Computed values

formula & system & theory & remark & N 1s binding energy shift with respect to N bound to 2 C and one Sn in gas-phase TDMASn [eV] & initial-state term of the nitrogen 1s core-level shift (CLS), taking nitrogen bonded to 2 C and Sn in an isolated Sn[N(CH₃)₂]₄ molecule as zero [eV] & screening part of the nitrogen 1s chemical shift, ref. N bound to 2 C and Sn in gaseous TDMASn [eV] \\
\hline
Si(100)-(2×1), with one F on each dimer atom & N atom (in C2H6N; bonded to 2 C, and to Si of the surface) of reacted Sn(NMe2)4 (split into C6H18FN3Sn (with F from the slab, with no bond to the surface) and C2H6N (on Si)), coverage 0.85 per nm² & r²SCAN ΔSCF on r²SCAN+rVV10 geometries & not checked against measurements; other products may be lower & 0.64 & 1.96 & -1.32 \\